Simulation summary

Within r2SCAN, the undissociated 60° dislocation in zinc telluride (ZnTe) [F-43m] (Burgers vector 1/2⟨110⟩, line along ⟨110⟩, glide plane (111), core structure: glide set, with a 5/7 ring and a single period, dipole array with cores 21 Å apart) (remark: not checked against measurements; the cell has little or no gap, so it may not be converged) is found to have a shortest Zn-Te bond (at the Te core) of 2.57 Å, a longest Zn-Te bond (at the Te core) of 2.84 Å and a Te-Te bond length (at the Te core) of 2.83 Å.